1. non-crystalline SiBCN with 8 atom % H (represented by Si28B24N54C8H10), one He atom, at the migration bottleneck of one glass model, inside a ring with 4 Si, 3 B and 7 N members, centred 2.01 Å from the nearest atom before gas insertion, tightest contact 2.16 Å from guest He to host N: PBE0-D3(BJ) on r2SCAN+rVV10 geometries (remark: not checked against measurements; the glass is a bond-switching model) permeation activation energy EP (maximum along the most favorable pathway through the glass, measured from the free gas) 0.86 eV, bottleneck energy of the easiest diffusion path through the glass, relative to the most stable site 0.90 eV
2. chlorine incorporated in place of oxygen in an amorphous In-Ga-O network (In-to-Ga ratio of 2 to 1), O site with bonds to Ga (1.85, 1.87 Å) and In (2.30 Å) before defect formation, εF at the CBM, μ = ½E(Cl2) and ½E(O2): HISS (remark: a learned potential made the glass; not checked against measurements; one site in one model; may include the glass's own relaxation; includes a lasting rearrangement of the glass) E^f (q = -1) 2.71 eV
3. InGaZnO4 (amorphous, bare surface), reaction H2S → SH* + H* (dissociative adsorption), cell area 1.16 nm²: r2SCAN+rVV10 (remark: one patch of a glass that a learned potential made) length of the new hydrogen–oxygen bond in the reaction product 0.96 Å, length of the new sulfur–zinc bond in the reaction product 2.33 Å
4. [Cu(NH3)3(H2O)2]²⁺(aq), square pyramidal, doublet: B3LYP-D4/C-PCM with no outer waters shortest bond length from Cu to ammonia 2.017 Å, longest bond length from Cu to ammonia 2.043 Å, min. Cu–water bond length 2.109 Å, greatest copper–oxygen bond length to an aqua ligand 2.301 Å
5. (101)-oriented alpha-cristobalite SiO2 with 4.9 Q3 Si-OH surface sites per nm², band of the bend of OH bonded to Hf and Si (mixed with the Si-O stretch of OH bonded to Si; motion of the slab's own bonds; one mode per cell) at the reacting site after the step O-H* + Hf(OMe)4 → O-Hf(OMe)3* + MeOH, 1.6 nm² surface cell: r2SCAN+rVV10 (remark: the product may have lower forms) proportion of the band due to the named motion 52 %
6. single Y atom on a freestanding h-BN sheet, one layer thick, with a divacancy, adsorbed state, 70-atom supercell of the sheet: HSE06+rVV10 on r2SCAN+rVV10 geometries top filled electronic level, measured from the vacuum level on the side where the atom sits -3.32 eV, lowest unoccupied molecular orbital (LUMO) energy with respect to the vacuum on the atom's side of the sheet -2.39 eV
7. amorphous 1:3:6 indium-gallium-zinc oxide, Zn atom (bonded to 5 O; 3.51 Å from the defect) at an O vacancy holding one H (charge -1; as H on metal; the missing O was bonded to 1 In, 1 Ga and 2 Zn; nearest metals Ga at 1.9 Å, Zn at 2.0 Å, Zn at 2.3 Å, In at 2.9 Å and Zn at 3.5 Å): LAK on r2SCAN geometries (remark: such values missed their lab check; a learned potential made the glass; it may ionize in a larger cell; metals trap two of the electrons, and in HSE06 such forms are almost never as stable as charge +1) ⁶⁷Zn quadrupolar coupling constant C_Q -17.8 MHz
8. reaction Cu(cyclo[CH2CH2CHCHCH2CHCHCH])* → Cu* + cyclo[CH2CH2CHCHCH2CHCHCH]* on Al-terminated θ-CuAl2(001): harmonic transition-state theory on rev-vdW-DF2 (remark: this method missed its lab check on barriers; the saddle has no imaginary mode on a rigid slab; the surface itself rearranges) log10(k1/s⁻¹), forward step, T = 200 °C 7.4, log10(k1/s⁻¹), forward step, T = 300 °C 8.4, log10(k1/s⁻¹), forward step, T = 400 °C 9.0
9. free-standing (110) slab of polar orthorhombic (Pca21) ZrO2 with 8 cation layers, polar axis along c, 3 HCl adsorbed on each surface per 37 Å² cell: r2SCAN on r2SCAN+rVV10 geometries (remark: not checked against measurements; sensitive to the arrangement of H) magnitude of the vacuum-level step across the film 0.01 eV
10. pair of C11b WSi2(110) leads with 2.8 × 10¹⁴ atoms cm⁻² of O between them, stacking from bottom to top, close-packed rows parallel: DFT-r2SCAN (remark: an idealized interface; a lower structure may exist) average Bader charge per O atom in the interlayer -1.60 e, d_min(O-Si) 1.69 Å, d_min(O-W) 2.20 Å
11. zinc blende gallium monophosphide [F-43m], C substitutional on Ga, charge state +1, free-carrier scattering neglected, defect concentration 1 × 10²⁰ cm⁻³, T = 300 K, RTA: PBEsol (partly with r2SCAN force constants) + T-matrix and Boltzmann transport (remark: the same calculation in r2SCAN missed its lab check on dopants that give free carriers; the defect's scattering is probably a little low) vibrational frequency below which modes carry 50% of the phonon heat flux 1.6 THz, MFP at the 50% point of the phonon thermal conductivity accumulation function 610 nm
12. O vacancy near the interface of orthorhombic Hf0.5Zr0.5O2(100) on amorphous SiO2, at a depth of 4.6 Å in amorphous SiO2 from interface 2, 2-fold coordinated by Si: DFT-HSE06 (remark: one site in one model; not converged with the cell's size; this method missed its lab check) defect charge transition energy (+2/0) above the valence band edge of orthorhombic Hf0.5Zr0.5O2 2.17 eV, transition level below conduction band of orthorhombic Hf0.5Zr0.5O2 (+2/0) 3.40 eV, (+2/0) charge transition level above the VBM of amorphous SiO2 2.73 eV, separation between the amorphous SiO2 conduction-band edge and the +2/0 trap level, EC − Et 4.74 eV
13. diamond cubic elemental silicon, substitutional Zn, charge -1, spin 1/2, about Cs symmetry, nucleus: Si with 4 Si at 2.36 Å, 5.94 Å from the atom with the most spin, mean of 2 alike: DD-PBE0 on HSE06 geometries (remark: the isotropic part lacks core polarization) A_iso(²⁹Si) -11.0 MHz, ²⁹Si anisotropic HFCC A_aniso (A∥ = A_iso + 2A_aniso) -4.22 MHz
14. β-Si3N4(0001) with 6.0 NH2 and 6.0 NH per nm², after replacing 0.7 NH2 per nm² by Br, reaction NH2(surface) + HBr(g) → Br(surface) + NH3(g), 1.50 nm² supercell: r2SCAN+rVV10 (remark: not checked against measurements) coverage-averaged reaction energy, 0 → this coverage -0.42 eV
15. amorphous In-Ga-Zn oxide (In:Ga:Zn = 2:3:1), In atom (bonded to 5 O; to 6 O without the defect; 2.38 Å from the defect) at an O vacancy (charge +2; the missing O was bonded to 2 In, 1 Ga and 1 Zn; nearest metals Ga at 1.7 Å, Zn at 2.1 Å, In at 2.4 Å, In at 2.5 Å and In at 3.5 Å): HSE06 on r2SCAN geometries (remark: such values missed their lab check, which had only other elements; a learned potential made the glass; includes a lasting rearrangement of the glass) ¹¹⁵In C_Q -321 MHz
16. non-crystalline HfO2 with 6.7 surface OH groups per square nanometer, inhibitor layer of 1,2,4-triazole (bound by triazole + OH* → C2H2N3* + H2O), surface cell area 1.19 nm²: optB88-vdW//r2SCAN+rVV10 (remark: r2SCAN+rVV10 missed its lab check on layers' densities and losses; one patch of a glass that a learned potential made) reaction energy per additional molecule on increasing the coverage from 0 to 0.8 nm⁻² -0.42 eV, reaction energy per additional molecule on increasing the coverage from 0.8 to 1.7 nm⁻² -0.64 eV, reaction energy per additional molecule on increasing the coverage from 1.7 to 2.5 nm⁻² -0.12 eV, reaction energy per additional molecule on increasing the coverage from 2.5 to 3.3 nm⁻² -0.42 eV, reaction energy per additional molecule on increasing the coverage from 3.3 to 4.2 nm⁻² -0.21 eV, reaction energy per additional molecule on increasing the coverage from 4.2 to 5 nm⁻² 0.74 eV